Simulation summary

1. amorphous As16In8Te76: r2SCAN+rVV10 (remark: a learned potential made the glass) harmonic heat capacity (500 K) 0.209 J/(g K), harmonic heat capacity (600 K) 0.210 J/(g K)
2. melt-quenched amorphous Si0.72Ca0.17Y0.11O0.562N0.809: r2SCAN+rVV10 (remark: a learned potential made the glass) harmonic heat capacity (500 K) 0.833 J/(g K), harmonic heat capacity (600 K) 0.884 J/(g K)
3. melt-quenched amorphous C57Si27H16 (mass density 2.452 g cm⁻³): r2SCAN+rVV10 (remark: a learned potential made the glass) harmonic heat capacity (500 K) 1.16 J/(g K), harmonic heat capacity (600 K) 1.27 J/(g K)
4. a-Fe59Co18Nb16P7: r2SCAN meta-GGA (remark: a learned potential made the glass) harmonic heat capacity (100 K) 0.228 J/(g K), harmonic heat capacity (150 K) 0.305 J/(g K), harmonic heat capacity (200 K) 0.344 J/(g K), harmonic heat capacity (250 K) 0.366 J/(g K), harmonic heat capacity (300 K) 0.378 J/(g K), harmonic heat capacity (400 K) 0.392 J/(g K)
5. amorphous Hf85Si10Ta5 oxide: r2SCAN+rVV10 (remark: a learned potential made the glass) harmonic heat capacity (100 K) 0.118 J/(g K), harmonic heat capacity (150 K) 0.176 J/(g K), harmonic heat capacity (200 K) 0.222 J/(g K), harmonic heat capacity (250 K) 0.258 J/(g K), harmonic heat capacity (300 K) 0.284 J/(g K), harmonic heat capacity (400 K) 0.319 J/(g K)
6. melt-quenched amorphous 54.4ZnO–18.3In2O3–27.2ZrO2 (mol%): r2SCAN+rVV10 (remark: a learned potential made the glass) harmonic heat capacity (100 K) 0.196 J/(g K), harmonic heat capacity (150 K) 0.285 J/(g K), harmonic heat capacity (200 K) 0.352 J/(g K), harmonic heat capacity (250 K) 0.400 J/(g K), harmonic heat capacity (300 K) 0.434 J/(g K), harmonic heat capacity (400 K) 0.476 J/(g K)
7. melt-quenched amorphous Si0.5La0.31Zr0.19O0.942N0.602: r2SCAN+rVV10 (remark: a learned potential made the glass) harmonic heat capacity (100 K) 0.178 J/(g K), harmonic heat capacity (150 K) 0.268 J/(g K), harmonic heat capacity (200 K) 0.340 J/(g K), harmonic heat capacity (250 K) 0.397 J/(g K), harmonic heat capacity (300 K) 0.443 J/(g K), harmonic heat capacity (400 K) 0.508 J/(g K)
8. melt-quenched amorphous In9Se91: r2SCAN+rVV10 (remark: a learned potential made the glass) harmonic heat capacity (100 K) 0.224 J/(g K), harmonic heat capacity (150 K) 0.260 J/(g K), harmonic heat capacity (200 K) 0.277 J/(g K), harmonic heat capacity (250 K) 0.285 J/(g K), harmonic heat capacity (300 K) 0.291 J/(g K), harmonic heat capacity (400 K) 0.296 J/(g K)
9. a-Fe51B26Co12P11: r2SCAN meta-GGA (remark: a learned potential made the glass) harmonic heat capacity (500 K) 0.551 J/(g K), harmonic heat capacity (600 K) 0.564 J/(g K)
10. melt-quenched amorphous 94.2SiO2–5.8P2O5 (mol%): r2SCAN+rVV10 (remark: a learned potential made the glass) harmonic heat capacity (500 K) 0.966 J/(g K), harmonic heat capacity (600 K) 1.03 J/(g K)
11. melt-quenched amorphous Ge42Sb24Se23Te11: r2SCAN+rVV10 (remark: a learned potential made the glass) harmonic heat capacity (500 K) 0.267 J/(g K), harmonic heat capacity (600 K) 0.268 J/(g K)
12. melt-quenched amorphous Si30Te70: r2SCAN+rVV10 (remark: a learned potential made the glass) harmonic heat capacity (500 K) 0.248 J/(g K), harmonic heat capacity (600 K) 0.250 J/(g K)
13. melt-quenched amorphous 73.4ZrO2–19Ta2O5–7.6Nb2O5 (mol%): r2SCAN+rVV10 (remark: a learned potential made the glass) harmonic heat capacity (500 K) 0.462 J/(g K), harmonic heat capacity (600 K) 0.478 J/(g K)
14. melt-quenched amorphous 72.6TiO2–19.7La2O3–7.6Al2O3 (mol%): r2SCAN+rVV10 (remark: a learned potential made the glass) harmonic heat capacity (500 K) 0.602 J/(g K), harmonic heat capacity (600 K) 0.623 J/(g K)
15. melt-quenched amorphous Ge19Te44S37: r2SCAN+rVV10 (remark: a learned potential made the glass; the alloy has partly unmixed) harmonic heat capacity (500 K) 0.296 J/(g K), harmonic heat capacity (600 K) 0.299 J/(g K)
16. melt-quenched amorphous 33.3Al2O3–50.7SiO2–16ZrO2 (mol%): r2SCAN+rVV10 (remark: a learned potential made the glass) harmonic heat capacity (500 K) 0.888 J/(g K), harmonic heat capacity (600 K) 0.939 J/(g K)